Q: What does r²SCAN+rVV10 give for a rhombohedral RbNdS₂(101̄4)/rhombohedral germanium telluride (112̄0) junction?
A: The ideal work of separation is 0.430 J/m^2, the shortest nearest-neighbour distance across the interface is 2.45 Å and the interfacial dipole is -1.12 eV.

Task: estimate the r²SCAN+rVV10 with HSE06 band edges result for a tin(100)/hafnium oxide (001) (tetragonal zirconia type) stack.
Answer: n-type Schottky barrier 1.62 eV

Q: What does r²SCAN+rVV10 give for Fm-3m BaO(100) on Fm-3m MgO(100)?
A: The ideal work of separation is 0.470 J/m^2, the shortest nearest-neighbour distance across the interface is 2.14 Å and the interfacial dipole is -1.02 eV.

Task: estimate the r²SCAN+rVV10 result for an orthorhombic CsS(010)/hexagonal aluminum nitride (101̄0) junction.
Answer: ideal work of separation 0.882 J/m^2, shortest nearest-neighbour distance across the interface 2.54 Å and interfacial dipole -1.58 eV